Simulation summary

Ta₂NbGa (P4/mmm, #123) was studied in r²SCAN, where its 4p orbital population per Ga atom (occupied states) equals 2.5 and its centroid of the occupied Ga 4p PDOS (EF = 0) equals -3.11 eV.
CaLa₅Ga₆ (Cmmm, #65) was studied in r²SCAN, where its 4p orbital population per Ga atom (occupied states) equals 2.0 and its centroid of the occupied Ga 4p PDOS (EF = 0) equals -1.43 eV.
Within r²SCAN, La₂Ag₇Al₃ (P2/m, #10) is found to have a 5d orbital population per La atom (occupied states) of 2.3, a centroid of the occupied La 5d PDOS (EF = 0) of -2.12 eV, a 4f orbital population per La atom (occupied states) of 0.1, a centroid of the occupied La 4f PDOS (EF = 0) of -2.16 eV, a 4d orbital population per Ag atom (occupied states) of 9.8 and a centroid of the occupied Ag 4d PDOS (EF = 0) of -5.24 eV.
Within r²SCAN, BiZn₂IrO₈ (Cmmm, #65) is found to have a 5d orbital population per Ir atom (occupied states) of 5.9, a centroid of the occupied Ir 5d PDOS (EF = 0) of -5.60 eV, a 2p orbital population per O atom (occupied states) of 4.9 and a centroid of the occupied O 2p PDOS (EF = 0) of -3.20 eV.
Within r²SCAN+U, SmCu3Fe4O12 (Im-3) is found to have a 2p orbital population per O atom (occupied states) of 5.0 and an O 2p-band center vs. VBM (occupied states) of -2.96 eV.
Rb₂LiPuF₆ (Fm-3m, #225) was studied in r²SCAN+U, where its 2p orbital population per F atom (occupied states) equals 5.6 and its F 2p-band center vs. VBM (occupied states) equals -5.04 eV.
Within r²SCAN+rVV10, Zn2SnCl6 (C2/c) is found to have a 3d orbital population per Zn atom (occupied states) of 10, a Zn 3d-band center vs. VBM (occupied states) of -6.05 eV, a 5s orbital population per Sn atom (occupied states) of 1.9, a Sn 5s-band center vs. VBM (occupied states) of -4.40 eV, a 5p orbital population per Sn atom (occupied states) of 1.3 and a 3p orbital population per Cl atom (occupied states) of 5.6.
Within r²SCAN, Ta₂FeCoRh₂Zn₂ (P-4m2, #115) is found to have a 4d orbital population per Rh atom (occupied states) of 8.4, a centroid of the occupied Rh 4d PDOS (EF = 0) of -3.36 eV, a 3d orbital population per Zn atom (occupied states) of 9.9 and a centroid of the occupied Zn 3d PDOS (EF = 0) of -7.22 eV.
Within r²SCAN+rVV10, C₁₄H₁₂CdN₆O₂S₂ (P2₁/c, #14) is found to have a 4d orbital population per Cd atom (occupied states) of 10, a Cd 4d-band center vs. VBM (occupied states) of -6.79 eV, a 2p orbital population per C atom (occupied states) of 2.5, a C 2p-band center vs. VBM (occupied states) of -5.05 eV, a 2p orbital population per O atom (occupied states) of 4.7 and an O 2p-band center vs. VBM (occupied states) of -3.22 eV.
Within r²SCAN, WFe3Pt12 (P4/mmm) is found to have a 5d orbital population per W atom (occupied states) of 4.8, a centroid of the occupied W 5d PDOS (EF = 0) of -4.20 eV, a 3d orbital population per Fe atom (occupied states) of 6.3, a centroid of the occupied Fe 3d PDOS (EF = 0) of -4.22 eV, a 5d orbital population per Pt atom (occupied states) of 9.0 and a centroid of the occupied Pt 5d PDOS (EF = 0) of -3.87 eV.
Within r²SCAN+rVV10, Y8SnAs3Te4 (R-3m) is found to have a 4d orbital population per Y atom (occupied states) of 2.1, a 5s orbital population per Sn atom (occupied states) of 1.3, a centroid of the occupied Sn 5s PDOS (EF = 0) of -7.73 eV, a 5p orbital population per Sn atom (occupied states) of 3.2, a centroid of the occupied Sn 5p PDOS (EF = 0) of -1.94 eV and a 4s orbital population per As atom (occupied states) of 1.5.
La₄NiTe₃ (Cmmm, #65) was studied in r²SCAN+rVV10, where its 5d orbital population per La atom (occupied states) equals 2.2, its centroid of the occupied La 5d PDOS (EF = 0) equals -2.34 eV, its 4f orbital population per La atom (occupied states) equals 0.2, its centroid of the occupied La 4f PDOS (EF = 0) equals -1.99 eV, its 3d orbital population per Ni atom (occupied states) equals 8.9 and its centroid of the occupied Ni 3d PDOS (EF = 0) equals -1.75 eV.
Within r²SCAN, ScMgPt₆ (P4/mmm, #123) is found to have a 3d orbital population per Sc atom (occupied states) of 1.9, a centroid of the occupied Sc 3d PDOS (EF = 0) of -3.03 eV, a 5d orbital population per Pt atom (occupied states) of 9.0 and a centroid of the occupied Pt 5d PDOS (EF = 0) of -3.34 eV.
Ti2Cr4C3As3 (C2/c) was studied in r²SCAN, where its 4s orbital population per As atom (occupied states) equals 1.6, its centroid of the occupied As 4s PDOS (EF = 0) equals -11.83 eV, its 4p orbital population per As atom (occupied states) equals 3.7 and its centroid of the occupied As 4p PDOS (EF = 0) equals -4.02 eV.
RbSc(SO4)2 (P-3m1) was studied in r²SCAN, where its 2p orbital population per O atom (occupied states) equals 4.9 and its O 2p-band center vs. VBM (occupied states) equals -2.74 eV.
Ca₃CuAg₃ (C2/m, #12) was studied in r²SCAN, where its 3d orbital population per Cu atom (occupied states) equals 9.9, its centroid of the occupied Cu 3d PDOS (EF = 0) equals -2.68 eV, its 4d orbital population per Ag atom (occupied states) equals 9.9 and its centroid of the occupied Ag 4d PDOS (EF = 0) equals -5.17 eV.
Within r²SCAN, La₄MnSn₈ (Pmm2, #25) is found to have a 5d orbital population per La atom (occupied states) of 2.2, a centroid of the occupied La 5d PDOS (EF = 0) of -1.94 eV, a 4f orbital population per La atom (occupied states) of 0.1, a centroid of the occupied La 4f PDOS (EF = 0) of -1.31 eV, a 3d orbital population per Mn atom (occupied states) of 5.6 and a centroid of the occupied Mn 3d PDOS (EF = 0) of -3.26 eV.
Within r²SCAN, HfRuIr₂ (P4/mmm, #123) is found to have a 5d orbital population per Hf atom (occupied states) of 3.0, a centroid of the occupied Hf 5d PDOS (EF = 0) of -3.07 eV, a 4d orbital population per Ru atom (occupied states) of 7.3, a centroid of the occupied Ru 4d PDOS (EF = 0) of -2.40 eV, a 5d orbital population per Ir atom (occupied states) of 7.9 and a centroid of the occupied Ir 5d PDOS (EF = 0) of -3.04 eV.
RbC6HO4Cl2·2H2O (P21/c) was studied in r²SCAN+rVV10, where its 4p orbital population per Rb atom (occupied states) equals 6.0, its Rb 4p-band center vs. VBM (occupied states) equals -9.41 eV, its 1s orbital population per H atom (occupied states) equals 0.4, its H 1s-band center vs. VBM (occupied states) equals -8.07 eV, its 2p orbital population per C atom (occupied states) equals 2.2 and its C 2p-band center vs. VBM (occupied states) equals -5.95 eV.
CsCaPdF₆ (Imma, #74) was studied in r²SCAN, where its 5p orbital population per Cs atom (occupied states) equals 6.0, its Cs 5p-band center vs. VBM (occupied states) equals -6.30 eV, its 4d orbital population per Pd atom (occupied states) equals 7.9, its Pd 4d-band center vs. VBM (occupied states) equals -3.01 eV, its 2p orbital population per F atom (occupied states) equals 5.7 and its F 2p-band center vs. VBM (occupied states) equals -3.65 eV.
Within r²SCAN, Y₂Cu₂Sn (Immm, #71) is found to have a 5p orbital population per Sn atom (occupied states) of 3.4 and a centroid of the occupied Sn 5p PDOS (EF = 0) of -2.77 eV.
Within r²SCAN, WMoCr₂ (P4/mmm, #123) is found to have a 5d orbital population per W atom (occupied states) of 4.9, a centroid of the occupied W 5d PDOS (EF = 0) of -3.12 eV, a 4d orbital population per Mo atom (occupied states) of 5.2, a centroid of the occupied Mo 4d PDOS (EF = 0) of -2.99 eV, a 3d orbital population per Cr atom (occupied states) of 5.2 and a centroid of the occupied Cr 3d PDOS (EF = 0) of -2.32 eV.
AgAuF₄ (silver tetrafluoroaurate) (C2/c, #15) was studied in r²SCAN+rVV10, where its 4d orbital population per Ag atom (occupied states) equals 9.9, its Ag 4d-band center vs. VBM (occupied states) equals -0.90 eV, its 5d orbital population per Au atom (occupied states) equals 8.7, its Au 5d-band center vs. VBM (occupied states) equals -4.01 eV, its 2p orbital population per F atom (occupied states) equals 5.6 and its F 2p-band center vs. VBM (occupied states) equals -4.22 eV.
C₁₄H₁₅ClHg₂I₂N₂OS (P-1, #2) was studied in r²SCAN+rVV10, where its 2p orbital population per C atom (occupied states) equals 2.9, its C 2p-band center vs. VBM (occupied states) equals -4.89 eV, its 2p orbital population per O atom (occupied states) equals 4.9, its O 2p-band center vs. VBM (occupied states) equals -2.76 eV, its 3p orbital population per S atom (occupied states) equals 2.7 and its S 3p-band center vs. VBM (occupied states) equals -4.49 eV.
Zr₄AgIn₅ (P4/mmm, #123) was studied in r²SCAN, where its 5p orbital population per In atom (occupied states) equals 2.3 and its centroid of the occupied In 5p PDOS (EF = 0) equals -3.01 eV.
Within r²SCAN, Li₄RuO₅ (C2/c, #15) is found to have a 4d orbital population per Ru atom (occupied states) of 5.4, a Ru 4d-band center vs. VBM (occupied states) of -5.25 eV, a 2p orbital population per O atom (occupied states) of 5.0 and an O 2p-band center vs. VBM (occupied states) of -3.01 eV.
PuNi3-type PrNi₃ was studied in r²SCAN, where its 5d orbital population per Pr atom (occupied states) equals 2.6, its centroid of the occupied Pr 5d PDOS (EF = 0) equals -2.72 eV, its 3d orbital population per Ni atom (occupied states) equals 8.8 and its centroid of the occupied Ni 3d PDOS (EF = 0) equals -1.90 eV.
Within r²SCAN+rVV10, Sr₂MnSb₂ (Pnma, #62) is found to have a 3d orbital population per Mn atom (occupied states) of 5.5, a Mn 3d-band center vs. VBM (occupied states) of -3.27 eV, a 5s orbital population per Sb atom (occupied states) of 1.8, a Sb 5s-band center vs. VBM (occupied states) of -8.70 eV, a 5p orbital population per Sb atom (occupied states) of 4.8 and a Sb 5p-band center vs. VBM (occupied states) of -1.71 eV.
Within r²SCAN, Co₈RhSe₈ (Fm-3m, #225) is found to have a 3d orbital population per Co atom (occupied states) of 7.8, a centroid of the occupied Co 3d PDOS (EF = 0) of -2.13 eV, a 4d orbital population per Rh atom (occupied states) of 8.2, a centroid of the occupied Rh 4d PDOS (EF = 0) of -2.97 eV, a 4p orbital population per Se atom (occupied states) of 4.5 and a centroid of the occupied Se 4p PDOS (EF = 0) of -4.81 eV.
Within r²SCAN, CaLaGa₂ (Fm-3m, #225) is found to have a 4p orbital population per Ga atom (occupied states) of 2.2 and a centroid of the occupied Ga 4p PDOS (EF = 0) of -1.51 eV.
Within r²SCAN+rVV10, Cs₂RbP₂ (C2/c, #15) is found to have a 5p orbital population per Cs atom (occupied states) of 5.9, a centroid of the occupied Cs 5p PDOS (EF = 0) of -10.14 eV, a 4p orbital population per Rb atom (occupied states) of 6.0, a centroid of the occupied Rb 4p PDOS (EF = 0) of -13.19 eV, a 3p orbital population per P atom (occupied states) of 4.2 and a centroid of the occupied P 3p PDOS (EF = 0) of -2.27 eV.
Within r²SCAN+rVV10, Ba₃SrPtBi₂ (Immm, #71) is found to have a 6p orbital population per Bi atom (occupied states) of 4.8 and a Bi 6p-band center vs. VBM (occupied states) of -0.75 eV.